## 4H-CSi (#186), C vacancy neighboring a vanadium substitutional on Si, charge-state-specific ground-state geometry
HSE06 results
remark: the spin is unsure; not checked against measurements
relaxation volume ΔV_rel of the 0 charge state: -0.8 Å3
slope of the defect formation energy versus biaxial strain in the (001) plane (tensile positive) for charge state 0: -79 meV/%
lowest slope of formation energy vs. tensile strain among defect orientations, uniaxial stress along [100], charge 0: -65 meV/%
strain derivative of the defect formation energy for uniaxial stress along [100] (tensile strain positive), charge state 0, maximum over defect orientations: 37 meV/%

## alpha-Al2O3 (#167), Mg_Al–La_Al pair, charge-state-specific ground-state geometry
DD-r2SCAN results
remark: not checked against measurements
trace of the relaxation volume tensor for q = -1, E_F at the VBM: 21.8 Å3
relaxation volume of the defect with charge -1, electron chemical potential at the CBM: 13.8 Å3
rate of change of the formation energy with equibiaxial tensile strain in (001), charge -1, Fermi level at the top of the valence band: -866 meV/%
dE_f/dε for uniaxial stress ∥ [100] (ε > 0 in tension, q = -1, E_F = E_VBM, min. over orientations): -323 meV/%
max ∂E_form/∂ε for [100] uniaxial stress, tension positive, maximum taken over orientations, charge state q = -1, ε_F = VBM: -293 meV/%

## monoclinic HfO2, Sc_Hf–Lu_Hf pair, charge-state-specific ground-state geometry
DD-r2SCAN results
remark: the pair may not be bound; not checked against measurements
trace of the relaxation volume tensor for q = -2, E_F at the VBM: 7.8 Å3
relaxation volume of the defect with charge -2, electron chemical potential at the CBM: 5.3 Å3
rate of change of the formation energy with equibiaxial tensile strain in (001), charge -2, Fermi level at the top of the valence band: -163 meV/%
formation energy change per unit tensile strain under [100] uniaxial stress, q = -2, E_F at the valence band maximum: -126 meV/%

## zincblende AsGa, V_Ga–Se_As pair, charge-state-specific ground-state geometry
HSE06 results
trace of the relaxation volume tensor for q = -2, E_F at the VBM: -12.9 Å3
relaxation volume of the defect with charge -2, electron chemical potential at the CBM: -50.4 Å3
rate of change of the formation energy with equibiaxial tensile strain in (001), charge -2, Fermi level at the top of the valence band: 67 meV/%
dE_f/dε for uniaxial stress ∥ [110] (ε > 0 in tension, q = -2, E_F = E_VBM, min. over orientations): 30 meV/%
max ∂E_form/∂ε for [110] uniaxial stress, tension positive, maximum taken over orientations, charge state q = -2, ε_F = VBM: 35 meV/%